Simulation summary

NaLi2PdAg2 (space group P4/mmm); GGA-PBEsol; net magnetization 0.00 Bohr magnetons per atom
cubic NbNaN2 (space group Fd-3m, No. 227); r2SCAN+rVV10; net magnetization 0.00 Bohr magnetons per atom
tetragonal SnAlTh4 (space group I422, No. 97); r²SCAN; net magnetization 0.00 Bohr magnetons per atom
monoclinic Sn2Cs2O3 (space group C2/c, No. 15); r2SCAN+rVV10; net magnetization 0.00 Bohr magnetons per atom
orthorhombic TcMgB4 (space group Immm, No. 71); r²SCAN; net magnetization 0.00 Bohr magnetons per atom
orthorhombic Cd2CuI5 (space group Cmcm, No. 63); r2SCAN+rVV10; net magnetization 0.00 Bohr magnetons per atom
hexagonal TiRaO3 (space group P6_3/mmc, No. 194); HSE; net magnetization 0.00 Bohr magnetons per atom
orthorhombic Pb4AuCs3 (space group Pmmn, No. 59); r²SCAN; net magnetization 0.00 Bohr magnetons per atom
Ni2In-type Mg2Si; r²SCAN; net magnetization 0.00 Bohr magnetons per atom
KVMo2O9 (space group Cm); r²SCAN; net magnetization 0.00 Bohr magnetons per atom
tetragonal InCd4Cu3Pd2 (space group P4/mmm, No. 123); r²SCAN; net magnetization 0.00 Bohr magnetons per atom
spinel Y2CdS4 (space group Fd-3m); r²SCAN; net magnetization 0.00 Bohr magnetons per atom